DFT results

Crystal  Space group  Case  Functional  Result
Si2GeSn  P3m1  +1.5% uniaxial strain along [11-20]  PET-OMat-S (machine-learned potential)  total energy per atom referenced to zero strain 1.483 meV per atom; uniaxial stress (tension positive) 1.312 GPa
InGaAs₂  P3m1  -1.6% biaxial strain in the (0001) plane  MACE-MPA-0 (machine-learned potential)  total energy per atom referenced to zero strain 5.009 meV per atom; mean in-plane stress (negative in compression) -1.918 GPa
Ba₂ZrPbO₆  P4/mmm  -0.5% biaxial strain in the (110) plane  PBE  total energy per atom referenced to zero strain 0.737 meV per atom; mean in-plane stress (negative in compression) -1.374 GPa
YSc₂AlN₄  Cm  +0.75% biaxial strain in the (100) plane  PBEsol  total energy per atom referenced to zero strain 1.586 meV per atom; mean in-plane stress (negative in compression) 3.119 GPa
Pb₂SSe  R3̄m  +1.5% biaxial strain in the (0001) plane  PET-MAD-S 1.6 (machine-learned potential)  total energy per atom referenced to zero strain 2.611 meV per atom; mean in-plane stress (negative in compression) 0.960 GPa
Ti₂MoIrSi₄  Pm  -4.5% biaxial strain in the (001) plane, other dimensions held  PET-MAD-S 1.6 (machine-learned potential)  total energy per atom referenced to zero strain 80.72 meV per atom; mean in-plane stress (negative in compression) -22.38 GPa
Ti5C2N3  I4/mmm  +3% uniaxial strain along [001]  PET-OMat-S (machine-learned potential)  total energy per atom referenced to zero strain 11.18 meV per atom; uniaxial stress (tension positive) 11.47 GPa
W₂Mo₂S₇Se  -  2D form, +2% biaxial strain in its plane  PET-OMat-S (machine-learned potential)  total energy per atom referenced to zero strain 11.01 meV per atom; mean in-plane stress (σxx + σyy)/2 (negative in compression) 2.895 N/m